Calculated properties

Q: What does ωB97X-D3(BJ) give for the reactant-side complex (gas-phase silylation, GaF₃ + SiHCl₃ → Ga(SiCl₃)F₂ + HF) (total electron spin 0)?
A: The distance between the Ga and F atoms whose bond is broken in the reaction is 1.76 Å, the Mayer bond index of the Ga-F bond that the reaction cleaves is 0.92, the distance between the H and Si atoms whose bond is broken in the reaction is 1.46 Å, the Mayer bond index of the H-Si bond that the reaction cleaves is 0.95, the Ga-Si internuclear distance for the bond formed in going from reactants to products is 3.46 Å and the Mayer bond order of the Ga–Si bond formed in the reaction is 0.00.